Computed values

P21/c monoclinic phase of HfO2 with Al dopants at 6.25% of cation sites and charge-neutralizing O vacancies at 1.56% of sites, Hf30Al2O63 SQS supercell, one configuration, matched to the polar phase's (001) plane at -3% biaxial strain, own lowest-energy orientation by r²SCAN+rVV10 -> mean q_B(Al) 2.59 e, mean q_B(Hf) 2.71 e, mean q_B(O) -1.37 e
zb-Al0.75Sc0.25N:Gd with Gd on 4.17% of cation sites, no applied stress, one SQS realization with cell contents Al34Sc12Gd2N48 by r²SCAN+rVV10 -> mean q_B(Al) 2.48 e, mean q_B(Sc) 1.86 e, mean q_B(Gd) 1.84 e, mean q_B(N) -2.30 e
monoclinic (P21/c) HfO2 with Al on 6.25% and Y on 6.25% of cation sites and compensating vacancies on 3.12% of O sites, no applied stress, one SQS realization with cell contents Hf28Al2Y2O62 by r²SCAN+rVV10 -> mean q_B(Al) 2.59 e, mean q_B(Hf) 2.71 e, mean q_B(Y) 2.24 e, mean q_B(O) -1.38 e
magnesium- and titanium-codoped wurtzite AlN, with 4.17% and 4.17% of cation sites occupied, respectively, no applied stress, one SQS realization with cell contents Al44Mg2Ti2N48 by r²SCAN+rVV10 -> mean q_B(Al) 2.50 e, mean q_B(Mg) 1.69 e, mean q_B(Ti) 2.05 e, mean q_B(N) -2.45 e
monoclinic (P21/c) HfO2 with Al on 6.25% and Ce on 3.12% of cation sites and compensating vacancies on 1.56% of O sites, no applied stress, one SQS realization with cell contents Hf29Al2CeO63 by r²SCAN+rVV10 -> mean q_B(Al) 2.60 e, mean q_B(Hf) 2.72 e, mean q_B(Ce) 2.40 e, mean q_B(O) -1.37 e
polar orthorhombic (Pca21) HfO2 with Al on 6.25% of the cation sites and Ta on 6.25% of the cation sites, (001) film at 0% biaxial strain, one quasi-random Hf28Al2Ta2O64 cell by r²SCAN+rVV10 -> mean q_B(Al) 2.60 e, mean q_B(Hf) 2.73 e, mean q_B(Ta) 3.04 e, mean q_B(O) -1.37 e
vacancy-compensated layered hexagonal Al0.75Sc0.25N (buckling fixed at zero, 18.8 cation% Mg, 6.25% of N sites vacant), no applied stress, one SQS realization with cell contents Al27Sc12Mg9N45 by r²SCAN+rVV10 -> mean q_B(Al) 2.50 e, mean q_B(Mg) 1.69 e, mean q_B(Sc) 1.87 e, mean q_B(N) -2.33 e
rock-salt AlN doped with 8.33 at.% In (cation basis), no applied stress, one SQS realization with cell contents Al44In4N48 by r²SCAN+rVV10 -> mean q_B(Al) 2.54 e, mean q_B(In) 1.75 e, mean q_B(N) -2.47 e
planar-constrained layered hexagonal phase of AlN with 8.33% of the cations replaced by Zn and 8.33% of the anions by O, no applied stress, one SQS realization with cell contents Al44Zn4N44O4 by r²SCAN+rVV10 -> mean q_B(Al) 2.53 e, mean q_B(Zn) 1.19 e, mean q_B(N) -2.48 e, mean q_B(O) -1.72 e
zb-Al0.67Sc0.33N:Y with Y on 12.5% of cation sites, no applied stress, one SQS realization with cell contents Al26Sc16Y6N48 by r²SCAN+rVV10 -> mean q_B(Al) 2.48 e, mean q_B(Sc) 1.86 e, mean q_B(Y) 1.94 e, mean q_B(N) -2.20 e
planar-constrained hexagonal h-AlN with 4.17% of the cations replaced by B, epitaxially strained to the (0001) plane of the wurtzite phase at -3% biaxial strain, single Al46B2N48 SQS by r²SCAN+rVV10 -> mean q_B(Al) 2.52 e, mean q_B(B) 2.33 e, mean q_B(N) -2.51 e
ZB AlN containing 25% zinc and 12.5% vanadium (cation basis), no applied stress, one SQS realization with cell contents Al30Zn12V6N48 by r²SCAN+rVV10 -> mean q_B(Al) 2.49 e, mean q_B(V) 1.97 e, mean q_B(Zn) 1.10 e, mean q_B(N) -2.08 e